First-principles data

formula & space group & functional & remark & result \\
\hline
MgNi3In2 & Cmmm & r²SCAN & - & electronic DOS at the Fermi energy 0.51 per eV per atom \\
Ti$_{12}$CuZn$_3$ & P4/mmm, no. 123 & r²SCAN & - & magnetization M 0.0 Bohr magnetons per atom \\
VZn & P4/mmm & r²SCAN & With all its spins parallel, the crystal lies 176 meV per spin above this order in r2SCAN, which is far less than in the model. So its spins don't follow the model, and none of these values can be relied on & mean combined spin moment of each V atom and the polarization it induces 1.74 Bohr magnetons \\
Ag$_3$ReBr$_6$Cl$_2$ & C2/m, no. 12 & r2SCAN+rVV10 & - & heat of formation -0.5 eV per atom \\
Sr$_2$GaAlSe$_5$ & Cmc2$_1$, no. 36 & r2SCAN+rVV10 & - & effective electron mass in the a direction 0.16 m_e; electron effective mass along c 0.66 m_e; effective mass of electrons along the crystallographic b axis 3.9 m_e \\
In$_6$GaBi$_4$ & P$\bar{6}$m2, no. 187 & r2SCAN+rVV10 & - & heat of formation 0.1 eV per atom \\
NiCu & Pmmn, no. 59 & r2SCAN + SOC & - & Ni orbital magnetic moment (spin quantization axis along a) 0.055 Bohr magnetons; orbital magnetic moment of nickel with spins along the b axis 0.046 Bohr magnetons \\
Hf$_2$TaIn & P4/mmm, no. 123 & r²SCAN & - & electronic DOS at the Fermi energy 0.79 per eV per atom \\
RbTlNpSe$_3$ & P2$_1$/m, no. 11 & r2SCAN+rVV10 shifted to the HSE06 gap & - & calculated absorption onset relative to the band gap 0.21 eV; E$_{onset}$ (direct absorption, α = 10/μm) 2.14 eV; 589 nm absorption coefficient due to k-conserving transitions 9.6 per μm; η$_{max}$ of an ideal 0.5 μm thick solar cell (direct transitions only) 22.0 % \\
YBiO2Se & P21/m & r²SCAN & - & G-modulus 30.5 GPa; Young's modulus 81.9 GPa; Poisson's ratio σ 0.34; volumetric mass density 7.02 g cm⁻³; bulk modulus −V(∂P/∂V) 86.3 GPa; elastic anisotropy index Aᵁ 3.9 \\
AgPtF$_6$ & P$\bar{1}$, no. 2 & r²SCAN & - & m$_e$* at 34° from b 10 m_e; electron effective mass at 32° from c* 12 m_e; electron effective mass m* along a direction tilted 16° from the reciprocal axis a* 23 m_e \\
Ta$_3$Nb$_4$V & P4/mmm, no. 123 & r²SCAN & - & tantalum 5d density of states at the Fermi energy per eV per tantalum atom 1.04; niobium 4d density of states at the Fermi energy per eV per niobium atom 1.11; vanadium 3d density of states at the Fermi energy per eV per vanadium atom 1.20 \\
RhRuTe$_6$ & P$\bar{1}$, no. 2 & r2SCAN+rVV10 & - & small-sphere absorption in water over the 400–700 nm range 10 μm²/μm³; small-sphere absorption in water over the 700–1350 nm range 3.7 μm²/μm³ \\
Sr$_3$YIrO$_6$ & R$\bar{3}$c, no. 167 & r²SCAN & - & G-modulus 62.9 GPa; Young's modulus 160 GPa; Poisson's ratio σ 0.28; volumetric mass density 6.76 g cm⁻³; bulk modulus −V(∂P/∂V) 118 GPa; elastic anisotropy index Aᵁ 0.35 \\
CaPbMgCl6 & P-31c & r2SCAN+rVV10 shifted to the HSE06 gap & - & E$_{onset}$ (direct absorption, α = 1/μm) 5.29 eV; calculated absorption onset relative to the band gap 0.07 eV; E$_{onset}$ (direct absorption, α = 10/μm) 5.52 eV; 589 nm absorption coefficient due to k-conserving transitions 0.00 per μm; η$_{max}$ of an ideal 0.5 μm thick solar cell (direct transitions only) 0.0 % \\
Sr3Mn2FeO9 & P-3m1 & r2SCAN+U & - & μ_Mn 2.66 Bohr magnetons; μ_Fe 3.86 Bohr magnetons \\
Cs2P & P-1 & HSE06 & - & calculated E$_g$ 0.0 eV \\
Ba$_{12}$FeSi$_3$S$_{20}$ & Pm, no. 6 & r2SCAN+rVV10 & - & number of electrons in occupied 5p states per Ba atom 6.0; centroid of the occupied Ba 5p PDOS (E$_{VBM}$ = 0) -12.20 eV; number of electrons in occupied 3d states per Fe atom 6.3; centroid of the occupied Fe 3d PDOS (E$_{VBM}$ = 0) -3.70 eV; number of electrons in occupied 3p states per Si atom 2.3; number of electrons in occupied 3p states per S atom 5.1 \\
C$_{14}$H$_{12}$FNO$_2$ & Pc, no. 7 & r2SCAN+rVV10 & - & heat of formation -0.2 eV per atom \\
RbLa$_2$Br$_7$ & Cmmm, no. 65 & HSE06 & - & calculated smallest direct band-gap energy E$_g$,dir 4.50 eV; calculated band gap including spin-orbit coupling 4.17 eV; calculated spin-orbit-corrected direct band-gap energy 4.44 eV \\
Pb5SnBr12 & C2/m & r2SCAN+rVV10 & - & mean Pb Bader volume 25.4 Å³; mean Sn Bader volume 23.7 Å³; mean Br Bader volume 39.2 Å³ \\
Cd$_2$VO$_3$(PO$_4$) & Cm, no. 8 & r2SCAN shifted to the HSE06 gap & - & E$_{onset}$ (direct absorption, α = 1/μm) 4.58 eV; calculated absorption onset relative to the band gap 0.16 eV; E$_{onset}$ (direct absorption, α = 10/μm) 4.70 eV; 589 nm absorption coefficient due to k-conserving transitions 0.00 per μm; η$_{max}$ of an ideal 0.5 μm thick solar cell (direct transitions only) 0.0 % \\
Cs$_3$Np$_3$ZrS$_8$ & R$\bar{3}$m, no. 166 & r2SCAN+rVV10 & - & number of electrons in occupied 3p states per S atom 4.7; centroid of the occupied S 3p PDOS (E$_{VBM}$ = 0) -3.43 eV \\
Na3CeTi2Se6 & C2/m & r²SCAN & - & closest Ti–Se contact distance 2.63 Å; closest Na–Se contact distance 2.86 Å; closest Ce–Se contact distance 2.91 Å \\
ordered Sr$_{0.5}$Ca$_{0.5}$MnO$_3$ & Pmc2$_1$, no. 26 & r2SCAN+U & - & effective mass of electrons 0.52 m_e \\
LaGaBi2 & P6/mmm & r2SCAN+rVV10 & - & Re ε$_r$ at 633 nm wavelength -2.1; imaginary permittivity ε″ at 633 nm 17 \\
Cu$_6$Au$_2$Zn & C2/m, no. 12 & r²SCAN & - & electric field gradient V$_{zz}$ at Zn -6.68 ×10²¹ V/m²; Zn quadrupolar asymmetry parameter η$_Q$ 0.77; Zn quadrupolar coupling magnitude 19.7 MHz; position of the highest-frequency peak in the zinc NQR spectrum 5.42 MHz \\
RbK2Al3F12 & R-3m & r²SCAN & - & mean atoms-in-molecules (AIM) charge on Rb 0.91 e; mean atoms-in-molecules (AIM) charge on K 0.93 e; mean atoms-in-molecules (AIM) charge on Al 2.64 e; mean atoms-in-molecules (AIM) charge on F -0.89 e \\
Fr3TiCl6 & C2/c & r2SCAN+U+rVV10 & - & magnetization M 0.1 Bohr magnetons per atom \\
ZrPo & P6$_3$/mmc, no. 194 & r²SCAN & - & Re ε$_r$ at 633 nm wavelength 1.7; imaginary permittivity ε″ at 633 nm 20 \\
ordered Mg$_{1.5}$Zn$_{1.5}$Ag & Pmmm, no. 47 & r²SCAN & - & number of electrons in occupied 4d states per Ag atom 9.9; Ag 4d-band center vs. E$_F$ (occupied states) -5.64 eV; number of electrons in occupied 3d states per Zn atom 10; Zn 3d-band center vs. E$_F$ (occupied states) -7.79 eV \\
Ta$_3$V$_2$Ge$_3$ & P6$_3$/mcm, no. 193 & r²SCAN & - & V quadrupolar coupling magnitude 4.98 MHz; position of the highest-frequency peak in the vanadium NQR spectrum 1.07 MHz; electric field gradient V$_{zz}$ at Ge 9.35 ×10²¹ V/m²; Ge quadrupolar asymmetry parameter η$_Q$ 0.57; Ge quadrupolar coupling magnitude 44.3 MHz; position of the highest-frequency peak in the germanium NQR spectrum 7.19 MHz \\